r2SCAN meta-GGA gives FePd2Au [I4/mmm] a mass of S taken up in step 1 relative to initial sample mass of 3.3 %.

r2SCAN meta-GGA gives NiPdB [Pmn21] a mass of S taken up in step 1 relative to initial sample mass of 54.7 %.